Compound  Case  Theory  Remark  Result
amorphous InGaZnO4 of low density (5.24 g/cm³)  O atom (bonded to 2 In and 2 Zn; to 2 In and 1 Zn without the defect; 3.00 Å from the defect) at an O vacancy holding two H (charge 0; as two H on metals; the missing O was bonded to 2 Ga and 2 Zn; nearest metals Ga at 1.8 Å, Zn at 2.1 Å, Ga at 2.7 Å, Zn at 2.7 Å and Zn at 3.6 Å)  r²SCAN  such values missed their lab check; a learned potential made the glass; includes a lasting rearrangement of the glass  ¹⁷O QCC (C_Q) 2.73 MHz; EFG asymmetry parameter η 0.85
indium gallium oxide (amorphous, 1 In per 1 Ga)  O atom (bonded to 2 In and 1 Ga; 2.80 Å from the defect) at an O vacancy holding one H (charge -1; as H on metal; the missing O was bonded to 1 In and 2 Ga; nearest metals Ga at 1.9 Å, Ga at 2.1 Å, In at 2.2 Å, In at 3.5 Å and Ga at 3.7 Å)  LAK on r2SCAN geometries  such values missed their lab check; a learned potential made the glass; metals trap two of the electrons, and in HSE06 such forms are almost never as stable as charge +1  ¹⁷O QCC (C_Q) 5.01 MHz
amorphous oxide with a metal composition of In:Ga:Zn = 2:1:1  O atom (bonded to 3 In; to 3 In and 1 Zn without the defect; 3.44 Å from the defect) at an O vacancy (charge +2; the missing O was bonded to 2 In and 1 Ga; nearest metals In at 2.2 Å, Ga at 2.9 Å, Zn at 3.2 Å, In at 3.4 Å and Ga at 3.8 Å)  LAK on r2SCAN geometries  such values missed their lab check; a learned potential made the glass  ¹⁷O QCC (C_Q) 5.69 MHz
amorphous oxide with a metal composition of In:Ga:Zn = 3:1:1  O atom (neighbours In at 2.11 Å (which has 5 O), In at 2.14 Å (6 O), In at 2.18 Å (6 O), In at 2.31 Å (4 O); 2.59 Å from the defect) at an O vacancy (charge 0; the missing O was bonded to 4 In; nearest metals In at 1.9 Å, In at 2.0 Å, In at 2.6 Å, In at 2.6 Å and In at 3.6 Å)  LAK on r2SCAN geometries  such values missed their lab check; a learned potential made the glass  ¹⁷O QCC (C_Q) -2.09 MHz; EFG asymmetry parameter η 0.62
amorphous In-Ga oxide (In:Ga = 1:2)  O atom (bonded to 2 Ga; to 1 In and 2 Ga without the defect; 1.75 Å from the defect) at interstitial H (charge -1; as a hydroxyl; nearest metals In at 2.6 Å, In at 2.8 Å, Ga at 2.9 Å, Ga at 3.0 Å and Ga at 3.4 Å)  r²SCAN  such values missed their lab check; a learned potential made the glass; metals trap two of the electrons, and in HSE06 such forms are almost never as stable as charge +1  ¹⁷O QCC (C_Q) 4.18 MHz; EFG asymmetry parameter η 0.61
amorphous oxide with a metal composition of In:Ga:Zn = 4:2:3  O atom (bonded to 3 In and 1 Zn; 3.10 Å from the defect) at an O vacancy holding one H (charge -1; as H on metal; the missing O was bonded to 1 In, 1 Ga and 2 Zn; nearest metals Zn at 1.6 Å, In at 2.0 Å, In at 2.2 Å, Zn at 2.3 Å and Ga at 3.0 Å)  r²SCAN  such values missed their lab check; a learned potential made the glass; it may ionize in a larger cell; metals trap two of the electrons, and in HSE06 such forms are almost never as stable as charge +1  ¹⁷O QCC (C_Q) 2.73 MHz; EFG asymmetry parameter η 0.57
indium gallium oxide (amorphous, 1 In per 5 Ga)  O atom (bonded to 2 In and 2 Ga at 1.95 to 2.27 Å), non-defective cell, melt-quench realization 1  LAK on r2SCAN geometries  such values missed their lab check; a learned potential made the glass  ¹⁷O QCC (C_Q) 3.04 MHz
amorphous In-Ga-Zn oxide (In:Ga:Zn = 1:4:1)  O atom (bonded to 1 In, 2 Ga and 1 Zn at 1.88 to 2.41 Å), defect-free, quenched sample 1  LAK on r2SCAN geometries  such values missed their lab check; a learned potential made the glass  ¹⁷O QCC (C_Q) -3.39 MHz
amorphous In-Ga-Zn oxide (In:Ga:Zn = 1:2:1)  O atom (bonded to 1 In and 2 Ga at 1.82 to 2.16 Å), defect-free, quenched sample 1  LAK on r2SCAN geometries  such values missed their lab check; a learned potential made the glass  ¹⁷O QCC (C_Q) 5.45 MHz
gallium zinc oxide (amorphous, 5 Ga per 1 Zn)  O atom (bonded to 2 Ga and 1 Zn at 1.85 to 2.04 Å), non-defective cell, melt-quench realization 2  LAK on r2SCAN geometries  such values missed their lab check; a learned potential made the glass; the sign means little, as η is near 1  ¹⁷O QCC (C_Q) 3.96 MHz
amorphous In-Ga-Zn oxide (In:Ga:Zn = 1:1:2)  O atom (bonded to 1 Ga and 3 Zn; 3.40 Å from the defect) at an O vacancy holding one H (charge +1; as H on metal; the missing O was bonded to 1 In and 2 Zn; nearest metals Zn at 1.8 Å, Zn at 1.9 Å, In at 2.8 Å, Zn at 2.8 Å and Zn at 3.3 Å)  r²SCAN  such values missed their lab check; a learned potential made the glass; the sign means little, as η is near 1  ¹⁷O QCC (C_Q) 2.92 MHz; EFG asymmetry parameter η 0.98
amorphous In-Zn oxide (In:Zn = 5:1)  O atom (bonded to 3 In; 2.82 Å from the defect) at an O vacancy (charge +2; the missing O was bonded to 3 In; nearest metals In at 2.0 Å, In at 2.3 Å, In at 2.7 Å, In at 3.2 Å and In at 3.3 Å)  r²SCAN  such values missed their lab check; a learned potential made the glass; the sign means little, as η is near 1  ¹⁷O QCC (C_Q) -2.65 MHz; EFG asymmetry parameter η 0.99
amorphous oxide with a metal composition of In:Ga:Zn = 3:1:2  O atom (bonded to 3 In and 1 Zn; 3.89 Å from the defect) at interstitial H (charge -1; as H on metal; nearest metals In at 1.7 Å, Zn at 2.4 Å, Zn at 2.4 Å, Zn at 2.5 Å and In at 2.8 Å)  LAK on r2SCAN geometries  such values missed their lab check; a learned potential made the glass; usually not the lowest form at this charge  ¹⁷O QCC (C_Q) 1.00 MHz
amorphous oxide with a metal composition of In:Ga:Zn = 5:1:3  O atom (bonded to 2 In and 2 Zn; 2.83 Å from the defect) at an O vacancy holding two H (charge +2; as one H on metal and a hydroxyl; the missing O was bonded to 3 In and 1 Zn; nearest metals In at 2.0 Å, In at 2.5 Å, In at 2.6 Å, Zn at 2.6 Å and In at 3.6 Å)  HSE06 on r2SCAN geometries  such values missed their lab check; a learned potential made the glass  ¹⁷O QCC (C_Q) 2.72 MHz
amorphous oxide with a metal composition of In:Ga:Zn = 2:1:3  O atom (bonded to 2 In, 1 Ga and 1 Zn; 2.76 Å from the defect) at interstitial H (charge -1; as H on metal; nearest metals In at 1.7 Å, Ga at 2.6 Å, Zn at 2.7 Å, Ga at 2.8 Å and Zn at 3.1 Å)  HSE06 on r2SCAN geometries  such values missed their lab check; a learned potential made the glass; usually not the lowest form at this charge; includes a lasting rearrangement of the glass  ¹⁷O QCC (C_Q) 1.68 MHz
amorphous oxide with a metal composition of In:Ga:Zn = 4:1:1  O atom (bonded to 2 In and 1 Ga; 3.53 Å from the defect) at an O vacancy holding one H (charge +1; as H on metal; the missing O was bonded to 1 In and 2 Ga; nearest metals Ga at 1.8 Å, In at 2.3 Å, Ga at 2.7 Å, In at 3.6 Å and In at 3.6 Å)  HSE06 on r2SCAN geometries  such values missed their lab check; a learned potential made the glass  ¹⁷O QCC (C_Q) 4.91 MHz
indium gallium oxide (amorphous, 3 In per 1 Ga)  O atom (bonded to 3 In; 3.88 Å from the defect) at an O vacancy (charge 0; the missing O was bonded to 4 In; nearest metals In at 1.8 Å, In at 2.2 Å, In at 2.3 Å, In at 2.4 Å and Ga at 3.6 Å)  HSE06 on r2SCAN geometries  such values missed their lab check; a learned potential made the glass; the sign means little, as η is near 1  ¹⁷O QCC (C_Q) -3.91 MHz
amorphous oxide with a metal composition of In:Ga:Zn = 2:2:1  O atom (bonded to 3 In and 1 Zn at 1.97 to 2.30 Å), non-defective cell, melt-quench realization 7  LAK on r2SCAN geometries  such values missed their lab check; a learned potential made the glass  ¹⁷O QCC (C_Q) -2.50 MHz
indium zinc oxide (amorphous, 1 In per 3 Zn)  O atom (bonded to 2 In and 2 Zn; to 1 In and 3 Zn without the defect; 2.68 Å from the defect) at an O vacancy (charge +2; the missing O was bonded to 1 In and 3 Zn; nearest metals Zn at 2.1 Å, In at 2.2 Å, Zn at 2.3 Å, Zn at 2.4 Å and In at 3.4 Å)  r²SCAN  such values missed their lab check; a learned potential made the glass; includes a lasting rearrangement of the glass; the sign means little, as η is near 1  ¹⁷O QCC (C_Q) 2.79 MHz; EFG asymmetry parameter η 0.93
amorphous oxide with a metal composition of In:Ga:Zn = 1:1:4  O atom (bonded to 1 In and 3 Zn; 3.86 Å from the defect) at interstitial H (charge -1; as a hydroxyl; nearest metals Ga at 2.5 Å, In at 2.5 Å, In at 2.6 Å, In at 2.7 Å and Zn at 2.8 Å)  r²SCAN  such values missed their lab check; a learned potential made the glass; it may ionize in a larger cell; metals trap two of the electrons, and in HSE06 such forms are almost never as stable as charge +1; includes a lasting rearrangement of the glass  ¹⁷O QCC (C_Q) 2.40 MHz; EFG asymmetry parameter η 0.27
amorphous Ga<sub>2</sub>O<sub>3</sub>  O atom (bonded to 3 Ga at 1.85 to 1.87 Å), non-defective cell, melt-quench realization 2  r2SCAN with semicore states  such values missed their lab check; a learned potential made the glass  ¹⁷O QCC (C_Q) 5.82 MHz
amorphous oxide with a metal composition of In:Ga:Zn = 1:3:2  O atom (bonded to 3 In and 1 Ga at 1.86 to 2.26 Å), non-defective cell, melt-quench realization 1  LAK on r2SCAN geometries  such values missed their lab check; a learned potential made the glass  ¹⁷O QCC (C_Q) -2.78 MHz
amorphous oxide with a metal composition of In:Ga:Zn = 2:1:2  O atom (bonded to 2 Ga and 1 Zn at 1.82 to 1.92 Å), non-defective cell, melt-quench realization 1  r2SCAN with semicore states  such values missed their lab check; a learned potential made the glass  ¹⁷O QCC (C_Q) 5.42 MHz
indium zinc oxide (amorphous, 1 In per 2 Zn)  O atom (bonded to 3 In and 1 Zn at 2.05 to 2.20 Å), non-defective cell, melt-quench realization 2  HSE06 on r2SCAN geometries  such values missed their lab check; a learned potential made the glass  ¹⁷O QCC (C_Q) 2.40 MHz
amorphous Ga-Zn oxide (Ga:Zn = 1:5)  O atom (bonded to 4 Zn at 1.95 to 2.02 Å) (the lower in coupling of 2 such), defect-free, quenched sample 1  LAK on r2SCAN geometries  such values missed their lab check; a learned potential made the glass  ¹⁷O QCC (C_Q) 0.88 MHz
indium zinc oxide (amorphous, 1 In per 1 Zn)  O atom (bonded to 2 In and 1 Zn; to 2 In and 2 Zn without the defect; 3.07 Å from the defect) at an O vacancy (charge 0; the missing O was bonded to 1 In and 3 Zn; nearest metals Zn at 1.4 Å, Zn at 1.8 Å, Zn at 1.9 Å, In at 2.3 Å and Zn at 3.0 Å)  HSE06 on r2SCAN geometries  such values missed their lab check; a learned potential made the glass  ¹⁷O QCC (C_Q) 3.51 MHz
amorphous oxide with a metal composition of In:Ga:Zn = 10:1:1  O atom (bonded to 3 In; 3.08 Å from the defect) at an O vacancy (charge 0; the missing O was bonded to 3 In; nearest metals In at 1.8 Å, In at 1.8 Å, In at 3.0 Å, In at 3.2 Å and In at 3.5 Å)  r²SCAN  such values missed their lab check; a learned potential made the glass  ¹⁷O QCC (C_Q) 5.03 MHz; EFG asymmetry parameter η 0.42
indium gallium oxide (amorphous, 2 In per 1 Ga)  O atom (bonded to 2 In and 2 Ga; 3.70 Å from the defect) at interstitial H (charge -1; as H on metal; nearest metals In at 1.8 Å, In at 2.2 Å, Ga at 2.3 Å, In at 2.6 Å and Ga at 3.5 Å)  HSE06 on r2SCAN geometries  such values missed their lab check; a learned potential made the glass; usually not the lowest form at this charge  ¹⁷O QCC (C_Q) 2.90 MHz
amorphous oxide with a metal composition of In:Ga:Zn = 3:2:1  O atom (of a hydroxyl; neighbours Ga at 2.02 Å (which has 5 O), Zn at 2.19 Å (5 O), In at 2.34 Å (4 O); H at 0.973 Å; 0.97 Å from the defect) at interstitial H (charge -1; as a hydroxyl; nearest metals Zn at 2.6 Å, Ga at 2.6 Å, In at 2.8 Å, Ga at 2.9 Å and Zn at 3.3 Å)  r²SCAN  such values missed their lab check; a learned potential made the glass; metals trap two of the electrons, and in HSE06 such forms are almost never as stable as charge +1; includes a lasting rearrangement of the glass  ¹⁷O QCC (C_Q) -6.20 MHz; EFG asymmetry parameter η 0.15
amorphous oxide with a metal composition of In:Ga:Zn = 2:3:1  O atom (bonded to 1 In and 2 Ga at 1.85 to 2.14 Å) (the lower in coupling of 2 such), non-defective cell, melt-quench realization 2  LAK on r2SCAN geometries  such values missed their lab check; a learned potential made the glass  ¹⁷O QCC (C_Q) 3.28 MHz
indium zinc oxide (amorphous, 2 In per 1 Zn)  O atom (bonded to 2 In and 1 Zn at 1.93 to 2.24 Å), non-defective cell, melt-quench realization 2  r²SCAN  such values missed their lab check; a learned potential made the glass  ¹⁷O QCC (C_Q) 5.30 MHz; EFG asymmetry parameter η 0.26